Simulation summary

Q: What does harmonic transition-state theory on RPBE//rev-vdW-DF2 give for the elementary step Mo(OH)Cl4(ads) + H(ads) → MoCl4(ads) + H2O(ads) on the Si-terminated (110) surface of Mo3Si (remark: only an estimate, as no saddle converged; further bonds break past the saddle)?
A: The log10 of the forward rate constant in site⁻¹ s⁻¹ at 200 °C and unit coverages is -0.6, the log10 of the forward rate constant in site⁻¹ s⁻¹ at 300 °C and unit coverages is 2.0, the log10 of the forward rate constant in site⁻¹ s⁻¹ at 400 °C and unit coverages is 3.7 and the log10 of the reverse rate constant in s⁻¹ at 300 °C, per site at unit coverages is 2.6.

Q: What does a collision-limit estimate on PBE0-D3(BJ) give for the gas-phase reaction TiF4 → TiF3 + F (remark: not checked against measurements)?
A: The common logarithm of an upper bound on the high-pressure-limit rate constant in s⁻¹ at 200 °C is -42.0, the common logarithm of an upper bound on the high-pressure-limit rate constant in s⁻¹ at 300 °C is -31.6 and the common logarithm of an upper bound on the high-pressure-limit rate constant in s⁻¹ at 400 °C is -24.3.

Q: What does rev-vdW-DF2 give for O–Si bond scission of SiO* to O* + Si* over Rh(211) (remark: not checked against measurements)?
A: The ΔE_r (each adsorbed species calculated separately) is 0.25 eV.

Q: What does transition-state theory on HSE06-D3(BJ)//r2SCAN+rVV10 give for the reaction O-H* + HfCpCl3 → O-Hf(C5H5)Cl2* + HCl (HfCpCl3 = trichloro(cyclopentadienyl)hafnium) at a full inhibitor layer of (dimethylamino)trimethylsilane (bound by SiMe3(NMe2) + H* → SiC3H9* + C2H7N; 2.8 per nm²) on amorphous SiO2 with 4.1 OH per nm² (1.45 nm² cell, gas at 10 Pa) (remark: not checked against measurements; one patch of a glass that a learned potential made; the slab has a lower form; with estimated vibrations)?
A: The base-10 logarithm of the unimolecular rate constant from the adsorbed state in s⁻¹ at 250 °C is -9.0.

Task: estimate the transition-state theory on HSE06-D3(BJ)//r2SCAN+rVV10 result for the reaction P(SiH3)3(g) + Cl* → P(SiH3)2* + SiH3Cl(g) (exchange with a surface group; the two bonds swap partners) at a surface Ge atom on Ge(001)-(2×1)-Cl surface (2.56 nm² cell) (remark: not checked against measurements).
Answer: log10 of the rate in s⁻¹ per unoccupied site for gas-phase reactant at 1 Torr crossing the barrier at 300 °C -2.3, log10 of the rate in s⁻¹ per unoccupied site for gas-phase reactant at 1 Torr crossing the barrier at 400 °C -2.1, log10 of the rate in s⁻¹ per unoccupied site for gas-phase reactant at 1 Torr crossing the barrier at 500 °C -2.0, log10 of the rate constant in s⁻¹ from the adsorbed state at 300 °C 6.2, log10 of the rate constant in s⁻¹ from the adsorbed state at 400 °C 6.9 and log10 of the rate constant in s⁻¹ from the adsorbed state at 500 °C 7.4

Q: What does r2SCAN+rVV10 give for a freestanding (100) film of orthorhombic TiO2 (brookite, space group Pbca) with a thickness of 6 cation layers (indexed on a 9.2 × 5.4 × 5.1 Å cell, with 1 HCl taken up on each face per 28 Å² cell) (remark: not checked against measurements)?
A: The interlayer spacing between cation layers 1 and 2 (numbered from the surface, averaged over both faces) is 2.325 angstrom, the interlayer spacing between cation layers 2 and 3 (numbered from the surface, averaged over both faces) is 2.222 angstrom and the interlayer spacing between cation layers 3 and 4 (numbered from the surface, averaged over both faces) is 2.349 angstrom.

Q: What does HSE06 on r2SCAN+rVV10 geometries give for P42/nmc-phase Hf0.5Zr0.5O2 whose cation sites are 18.8% Yb and whose O sites are 4.69% vacant, the vacancies compensating the dopant (stress-free, one quasi-random Hf13Zr13Yb6O61 cell) (remark: not checked against measurements; the polar phase is strongly distorted; nearer to cubic than to tetragonal; 4f levels left out)?
A: The highest occupied level relative to that of the polar Pca2_1 phase, aligned at the anions is -0.05 eV and the CBM relative to the polar Pca21 phase's CBM, anion-aligned is 0.60 eV.

Q: What does rev-vdW-DF2 give for the reaction MoOI* → MoO* + I* on Si-terminated hexagonal MoSi2(10-11) (remark: this method missed its lab check)?
A: The energy barrier for the surface reaction from the adsorbed initial state is 0.84 eV.